Computed values

InVO4-V, P substituting for O (P_{O}) (2-fold site), x_P = 12.5%
functional: mBJ
net μ_spin per cell: 1 Bohr magnetons
maximum atom-resolved spin moment: 0.887 Bohr magnetons